DFT results

According to r2SCAN+D3(BJ), monoclinic TaCoTe2 (space group P21/c, no. 14) has a DOS near EF (about ±0.4 eV) of 0.636 states/eV per atom.
According to DFT-PBEsol, a (110)-oriented tetragonal FePdAl2 surface (space group P4/mmm, no. 123) (4.1 Å thick film) has a work function Φ of 4.5 eV.
According to DFT-HSE06, tetragonal CaZn2Al2 (space group P4/nmm, no. 129) (remark: doubtful: it includes the strain energy of another functional's geometry) has an enthalpy of formation of -0.2 eV atom⁻¹.
At the SevenNet-l3i5 (machine-learned potential) level, a (100)-oriented monoclinic CaTiF6 surface (space group C2/m, no. 12) (4.1 Å thick film) shows a surface energy per unit area of 0.4 J/m2.
At the DFT-HSE06 level, a (110)-oriented orthorhombic BaZn2 surface (space group Imma, no. 74) (8.4 Å thick film) shows a DOS near EF (about ±0.2 eV) of 0.637 states/eV per atom.
At the DFT-r2SCAN level, the point defect Bi_Mn in monoclinic Cs2MnCl4 (space group C2/m, no. 12) (sublattice concentration 1/4) shows a M_tot per cell of 4.001 μB and a maximum site-projected spin moment of 4.518 μB.
At the DFT-r2SCAN level, Ni substituting for Sn in alpha-Sn (space group Fd-3m) (1 in 32) shows a DOS near EF (about ±0.4 eV) of 0.265 states/eV per atom.
According to DFT-r2SCAN, tetragonal TaPd5Al4 (space group P4/mmm, no. 123) has an enthalpy of formation of -0.8 eV atom⁻¹.
At the DFT-r2SCAN level, a (100)-oriented tetragonal FeCoNi3 surface (space group I4mm, no. 107) (4.9 Å thick film) shows a mean NN distance of 2.375 Å and a min. internuclear distance of 2.299 Å.
At the AM05 level, a neutral Au vacancy (site 2 of 2) in PdAu6Sn (space group P-6m2) (24-atom cell) shows a DOS near EF (about ±0.4 eV) of 0.336 states/eV per atom.
At the DFT-HSE06 level, a (010) slab of Ta5Sn (~14 Å thick ({110} of the parent cubic lattice), outermost Ta replaced by W) shows a work function Φ of 5.1 eV.
At the HSE12s level, a neutral Al-on-B antisite (next to 1 P) in Al3B2P3As2 (space group R3m) (70-atom cell) (remark: doubtful: the step to a band edge, which was taken from another method's bands, may not hold here) shows a theoretical maximum gap around the Fermi energy of 1.386 eV and a theoretical gap between the highest occupied and lowest unoccupied levels of 1.386 eV.
According to DFT-HSE06, the point defect V_Ba⁰ in rhombohedral BaPt2CuGa4 (space group R-3m, no. 166) (32-atom supercell, referenced to the pure elements) (remark: doubtful: it includes the strain energy of another functional's geometry) has a ΔEf of 2.5 eV.
At the DFT-r2SCAN level, a (0001)-oriented hcp Ba surface (space group P63/mmc, no. 194) (14.2 Å thick film) shows a work function Φ of 2.3 eV. In experiments on Ba (bcc, Im-3m), the work function is 2.5 eV (photoelectric).
According to DFT-PBEsol, Cs2AgAuCl6 (space group I4/mmm) has a B0 of 19 GPa.
At the DFT-PBEsol level, the point defect Hg_Cu in stannite Cu2ZnSiTe4 (25% Hg doping) shows a theoretical gap between the highest occupied and lowest unoccupied levels of 0.000 eV.